GaAl2Sb3 [Cc], (010) surface, 6.5 Å film | DFT-HSE06 | average nearest-neighbor distance: 2.654 Å | film thickness t from the outermost nuclear positions: 4.851 Å | min. internuclear distance: 2.640 Å
intermetallic La3Cu(110) [P4/mmm], 7.7 Å slab | DFT-r2SCAN | average nearest-neighbor distance: 3.151 Å | film thickness t from the outermost nuclear positions: 5.158 Å | min. internuclear distance: 2.985 Å
ScTiTaO6 [P42nm], (100) surface, 4.7 Å film | DFT-r2SCAN | average nearest-neighbor distance: 1.866 Å | film thickness t from the outermost nuclear positions: 4.329 Å | min. internuclear distance: 1.767 Å
intermetallic LaAuInGa2, film with its surfaces parallel to the (100) planes, ~9 Å thick ({100} of the parent tetragonal lattice), outermost Ga replaced by Sn | DFT-PBEsol | average nearest-neighbor distance: 2.759 Å | thickness between the outermost atoms: 7.616 Å | substituent–host nearest-neighbor distance in the film: 2.686 Å
Hf5Fe4Zn [P4/mmm], (110) surface, 4.4 Å film | DFT-PBEsol | average nearest-neighbor distance: 2.482 Å | film thickness t from the outermost nuclear positions: 2.241 Å | min. internuclear distance: 2.419 Å
sodium silver iodide (Na4AgI5) [R-3m], (11-20)-oriented surface, 6.7 Å slab | DFT-HSE06 | average nearest-neighbor distance: 3.031 Å | film thickness t from the outermost nuclear positions: 4.672 Å | min. internuclear distance: 2.789 Å
yttrium silver sulfide (YAgS2) [C2], (100)-oriented surface, 13.3 Å slab | DFT-r2SCAN | average nearest-neighbor distance: 2.562 Å | film thickness t from the outermost nuclear positions: 12.85 Å | min. internuclear distance: 2.420 Å
yttrium scandium arsenide (YScAs) [P4/nmm], (101)-oriented surface, 7.2 Å slab | DFT-r2SCAN | average nearest-neighbor distance: 2.818 Å | film thickness t from the outermost nuclear positions: 5.665 Å | min. internuclear distance: 2.726 Å
ordered MgIn0.75Ga0.25(110) [P4/mmm], 4.5 Å slab | DFT-r2SCAN | average nearest-neighbor distance: 3.023 Å | film thickness t from the outermost nuclear positions: 2.304 Å | min. internuclear distance: 2.833 Å
cobalt titanium silicide (CoTi2Si2) [P4/mbm], (100)-oriented surface, 8.8 Å slab | DFT-r2SCAN | average nearest-neighbor distance: 2.383 Å | film thickness t from the outermost nuclear positions: 7.933 Å | min. internuclear distance: 2.226 Å
ordered W0.75Mo0.25C(100) [Imm2], 5.8 Å slab | DFT-r2SCAN | average nearest-neighbor distance: 2.089 Å | film thickness t from the outermost nuclear positions: 4.179 Å | min. internuclear distance: 2.029 Å
Al(001) [P4_132], 8.7 Å slab | DFT-r2SCAN | average nearest-neighbor distance: 2.688 Å | film thickness t from the outermost nuclear positions: 7.826 Å | min. internuclear distance: 2.592 Å
intermetallic CaPdCuZn(11-20) [R3m], 4.3 Å slab | DFT-r2SCAN | average nearest-neighbor distance: 2.583 Å | film thickness t from the outermost nuclear positions: 2.260 Å | min. internuclear distance: 2.468 Å
intermetallic NbW4Mo(100) [C2/m], 3.9 Å slab | DFT-r2SCAN | average nearest-neighbor distance: 2.480 Å | film thickness t from the outermost nuclear positions: 2.292 Å | min. internuclear distance: 2.359 Å
intermetallic ZrAgAl(10-10) [P-62m], 17.6 Å slab | DFT-r2SCAN | average nearest-neighbor distance: 2.686 Å | film thickness t from the outermost nuclear positions: 16.11 Å | min. internuclear distance: 2.581 Å
intermetallic La3Pt3Ni(100) [Imm2], 6.0 Å slab | DFT-r2SCAN | average nearest-neighbor distance: 2.719 Å | film thickness t from the outermost nuclear positions: 4.193 Å | min. internuclear distance: 2.413 Å
Ti4Mo [I4/m], (100) surface, 10.7 Å film | DFT-r2SCAN | average nearest-neighbor distance: 2.639 Å | film thickness t from the outermost nuclear positions: 9.634 Å | min. internuclear distance: 2.579 Å
cesium platinum telluride (Cs2Pt3Te4) [Fmmm], (110)-oriented surface, 12.1 Å slab | DFT-r2SCAN | average nearest-neighbor distance: 2.870 Å | film thickness t from the outermost nuclear positions: 9.969 Å | min. internuclear distance: 2.518 Å
MoGe2 [P6222], (0001) surface, 9.0 Å film | DFT-r2SCAN | average nearest-neighbor distance: 2.529 Å | film thickness t from the outermost nuclear positions: 6.975 Å | min. internuclear distance: 2.479 Å
eta-Mn3N2 [I4/mmm], (110) surface, 7.9 Å film | DFT-r2SCAN (remark: not the ground state) | average nearest-neighbor distance: 1.984 Å | film thickness t from the outermost nuclear positions: 6.325 Å | min. internuclear distance: 1.948 Å
ScSbSe3 [P2_1/m], 2D slab, 2L | HSE06+D3 | average nearest-neighbor distance: 2.667 Å | thickness between the outermost atoms: 16.44 Å | average layer spacing d_avg: 9.839 Å
intermetallic Co6GaAl5(010) [Cmmm], 6.0 Å slab | DFT-r2SCAN | average nearest-neighbor distance: 2.415 Å | film thickness t from the outermost nuclear positions: 4.204 Å | min. internuclear distance: 2.378 Å
SrZnAsF, (100) film, about 8 Å thick, with Bi for the outermost As | DFT-PBEsol | average nearest-neighbor distance: 2.455 Å | thickness between the outermost atoms: 7.292 Å | substituent–host nearest-neighbor distance in the film: 2.590 Å
potassium thallium oxide (KTlO2) [R-3m], (11-20)-oriented surface, 3.4 Å slab | DFT-HSE06 | average nearest-neighbor distance: 2.186 Å | film thickness t from the outermost nuclear positions: 2.193 Å | min. internuclear distance: 2.036 Å